Simulation summary

Compound & Space group & Case & expt. & Functional & Remark & Result \\
\hline
Cu₆InSn & Fm3̄m, cubic & - & - & r2SCAN & - & theoretical density 9.189 g/cm3; average nearest-neighbor distance 2.698 angstrom; a 7.631 angstrom; ⟨d_NN⟩ (Cu site, 12-fold coordination) 2.698 angstrom \\
BeZn₄STe₄ & I4̄, tetragonal & - & - & r2SCAN & - & theoretical density 5.330 g/cm3; average nearest-neighbor distance 2.404 angstrom; a 9.280 angstrom; c-axis length 5.882 angstrom; ⟨d_NN⟩ (Be site, 4-fold coordination) 2.447 angstrom \\
Nb₄TaMo₃ & P4/mmm, tetragonal & - & - & r2SCAN & - & theoretical density 10.26 g/cm3; average nearest-neighbor distance 2.786 angstrom; a 3.232 angstrom; c-axis length 13.02 angstrom; ⟨d_NN⟩ (Ta site, 8-fold coordination) 2.864 angstrom \\
SrMgCdH₆ & P312, trigonal & - & - & r2SCAN & - & theoretical density 3.136 g/cm3; average nearest-neighbor distance 2.019 angstrom; a 5.220 angstrom; c-axis length 5.169 angstrom; average distance from Mg to its 6 nearest neighbors 1.960 angstrom; average distance from Cd to its 6 nearest neighbors 2.021 angstrom \\
Cd₂HgCu₂S₅ & R3m, rhombohedral & - & - & r2SCAN & - & theoretical density 5.408 g/cm3; average nearest-neighbor distance 2.376 angstrom; a 3.910 angstrom; c-axis length 49.59 angstrom; ⟨d_NN⟩ (Cu site, 4-fold coordination) 2.318 angstrom \\
ScTiZr₆Cu₄ & I4mm, tetragonal & - & - & r2SCAN & - & theoretical density 6.611 g/cm3; average nearest-neighbor distance 2.813 angstrom; a 4.483 angstrom; c-axis length 22.35 angstrom; average distance from Sc to its 13 nearest neighbors 3.014 angstrom; average distance from Ti to its 13 nearest neighbors 3.015 angstrom \\
P₄Se₃ & Pnma, orthorhombic & - & - & r2SCAN+D3(BJ) & - & theoretical density 3.231 g/cm3; average nearest-neighbor distance 2.240 angstrom; a 9.351 angstrom; unit-cell parameter b 7.676 angstrom; c-axis length 10.33 angstrom; ⟨d_NN⟩ (P site, 3-fold coordination) 2.241 angstrom \\
cubic TaC & - & ε_[110] = +4.5%, uniaxial & unstrained TaC (fcc, Fm-3m): density = 14.5 g/cm³ & r2SCAN & - & theoretical density 14.11 g/cm3; average nearest-neighbor distance 2.218 angstrom; minimum first-shell distance around C 2.218 angstrom; d_max from C to its first coordination shell 2.265 angstrom; mean transverse strain ε_trans -1.084 % \\
Pd₂Te₂I₃Br & Pm, monoclinic & - & - & r2SCAN+D3(BJ) & - & theoretical density 6.466 g/cm3; average nearest-neighbor distance 2.758 angstrom; a 6.931 angstrom; unit-cell parameter b 3.989 angstrom; c-axis length 9.272 angstrom; cell angle beta (conventional cell) 111.5 degrees \\
PtTe₂ & Pnnm, orthorhombic & - & PtTe2 (moncheite, P-3m1): density = 10.16 g/cm³ & r2SCAN & - & theoretical density 9.576 g/cm3; average nearest-neighbor distance 2.723 angstrom; a 5.579 angstrom; unit-cell parameter b 6.724 angstrom; c-axis length 4.163 angstrom; ⟨d_NN⟩ (Pt site, 6-fold coordination) 2.734 angstrom \\
EuRhGa & P4/nmm, tetragonal & - & - & PBEsol & - & theoretical density 8.550 g/cm3; average nearest-neighbor distance 2.691 angstrom; a 4.278 angstrom; c-axis length 6.888 angstrom; ⟨d_NN⟩ (Eu site, 9-fold coordination) 3.134 angstrom \\
MoRh2Al & I4/mmm & - & - & PBEsol & - & theoretical density 9.739 g/cm3; average nearest-neighbor distance 2.681 angstrom; a 3.905 angstrom; c-axis length 7.350 angstrom; ⟨d_NN⟩ (Mo site, 12-fold coordination) 2.708 angstrom \\
CaCdSe₂ & R3̄m, rhombohedral & - & - & r2SCAN & - & theoretical density 5.221 g/cm3; average nearest-neighbor distance 2.890 angstrom; a 4.141 angstrom; c-axis length 19.94 angstrom; ⟨d_NN⟩ (Cd site, 6-fold coordination) 2.868 angstrom \\
Pd₃CuAu₂In₆ & R3̄, rhombohedral & - & - & r2SCAN & - & theoretical density 9.773 g/cm3; average nearest-neighbor distance 2.686 angstrom; a 7.295 angstrom; c-axis length 16.21 angstrom; average distance from Au to its 8 nearest neighbors 2.800 angstrom; average distance from Cu to its 8 nearest neighbors 2.738 angstrom \\
ZrSi₂C₃ & I4̄m2, tetragonal & - & - & PBEsol & - & theoretical density 4.172 g/cm3; average nearest-neighbor distance 1.954 angstrom; a 3.226 angstrom; c-axis length 14.03 angstrom; ⟨d_NN⟩ (Zr site, 4-fold coordination) 2.145 angstrom \\
Sc₂PtAg & P4/mmm, tetragonal & - & - & r2SCAN & - & theoretical density 8.708 g/cm3; average nearest-neighbor distance 2.874 angstrom; a 3.347 angstrom; c-axis length 6.686 angstrom; ⟨d_NN⟩ (Sc site, 14-fold coordination) 3.090 angstrom \\
YScCu₂O₂Te₂ & P4mm, tetragonal & - & - & r2SCAN & - & theoretical density 6.415 g/cm3; average nearest-neighbor distance 2.402 angstrom; a 3.888 angstrom; c-axis length 9.385 angstrom; ⟨d_NN⟩ (Te site, 4-fold coordination) 2.648 angstrom \\
Ag₂CdSnTe₄ & I4̄2m, tetragonal & - & - & r2SCAN & - & theoretical density 5.851 g/cm3; average nearest-neighbor distance 2.792 angstrom; a 6.458 angstrom; c-axis length 13.03 angstrom; ⟨d_NN⟩ (Sn site, 4-fold coordination) 2.795 angstrom \\
Ti₆MoWCo₄ & I4/mmm, tetragonal & - & - & r2SCAN & - & theoretical density 7.991 g/cm3; average nearest-neighbor distance 2.606 angstrom; a 4.304 angstrom; c-axis length 18.01 angstrom; average distance from W to its 8 nearest neighbors 2.665 angstrom; average distance from Mo to its 8 nearest neighbors 2.665 angstrom \\
CaTiGa & P4/nmm, tetragonal & - & - & PBEsol & - & theoretical density 3.899 g/cm3; average nearest-neighbor distance 2.797 angstrom; a 4.379 angstrom; c-axis length 7.003 angstrom; ⟨d_NN⟩ (Ti site, 4-fold coordination) 2.631 angstrom \\
MnAu₂Ga & Fm3̄m, cubic & - & - & r2SCAN & - & theoretical density 13.09 g/cm3; average nearest-neighbor distance 2.775 angstrom; a 6.408 angstrom; ⟨d_NN⟩ (Au site, 8-fold coordination) 2.775 angstrom \\
MgZn₄Te₅ & I4̄, tetragonal & - & - & r2SCAN & - & theoretical density 5.187 g/cm3; average nearest-neighbor distance 2.664 angstrom; a 9.775 angstrom; c-axis length 6.191 angstrom; ⟨d_NN⟩ (Te site, 4-fold coordination) 2.679 angstrom \\
Ca₃NP & P6₃/mmc, hexagonal & - & - & HSE06 & - & theoretical density 2.569 g/cm3; average nearest-neighbor distance 2.490 angstrom; a 6.515 angstrom; c-axis length 5.809 angstrom; average distance from P to its 12 nearest neighbors 3.388 angstrom \\
RbFeSe₂ & I4̄m2, tetragonal & - & - & PBEsol & not the ground state & theoretical density 5.040 g/cm3; average nearest-neighbor distance 2.557 angstrom; a 3.923 angstrom; c-axis length 12.81 angstrom; ⟨d_NN⟩ (Fe site, 4-fold coordination) 2.250 angstrom \\
Ba₂La₂O₂Se₃ & C2/m, monoclinic & - & - & r2SCAN & - & theoretical density 5.420 g/cm3; average nearest-neighbor distance 2.551 angstrom; a 14.19 angstrom; unit-cell parameter b 4.336 angstrom; c-axis length 9.817 angstrom; cell angle beta (conventional cell) 123.6 degrees \\
LaCu₃Al₂ & P6/mmm, hexagonal & - & - & r2SCAN & - & theoretical density 6.313 g/cm3; average nearest-neighbor distance 2.628 angstrom; a 5.412 angstrom; c-axis length 3.977 angstrom; ⟨d_NN⟩ (Cu site, 8-fold coordination) 2.617 angstrom \\
KSrBiI₆ & P312, trigonal & - & - & r2SCAN & - & theoretical density 4.140 g/cm3; average nearest-neighbor distance 3.173 angstrom; a 8.179 angstrom; c-axis length 7.596 angstrom; ⟨d_NN⟩ (Sr site, 6-fold coordination) 3.281 angstrom \\
BaSrCa2S8 & P2 & - & - & HSE06 & - & theoretical density 3.014 g/cm3; average nearest-neighbor distance 2.402 angstrom; a 8.673 angstrom; unit-cell parameter b 4.579 angstrom; c-axis length 8.843 angstrom; cell angle beta (conventional cell) 118.2 degrees \\
AuSbS₂ & Pnma, orthorhombic & - & - & r2SCAN+D3(BJ) & - & theoretical density 6.869 g/cm3; average nearest-neighbor distance 2.425 angstrom; a 6.310 angstrom; unit-cell parameter b 3.826 angstrom; c-axis length 15.34 angstrom; ⟨d_NN⟩ (Au site, 4-fold coordination) 2.516 angstrom \\
TaW₄Ru & P3̄m1, trigonal & - & - & r2SCAN & - & theoretical density 17.78 g/cm3; average nearest-neighbor distance 2.704 angstrom; a 4.495 angstrom; c-axis length 5.430 angstrom; ⟨d_NN⟩ (Ru site, 8-fold coordination) 2.744 angstrom \\
AgZrRuRh & F4̄3m, cubic & - & - & r2SCAN & - & theoretical density 10.30 g/cm3; average nearest-neighbor distance 2.764 angstrom; a 6.382 angstrom; ⟨d_NN⟩ (Ag site, 8-fold coordination) 2.764 angstrom \\
Ge₂Sn & Imm2, orthorhombic & - & - & r2SCAN & - & theoretical density 5.470 g/cm3; average nearest-neighbor distance 2.528 angstrom; a 4.225 angstrom; unit-cell parameter b 12.68 angstrom; c-axis length 5.986 angstrom; ⟨d_NN⟩ (Sn site, 4-fold coordination) 2.642 angstrom \\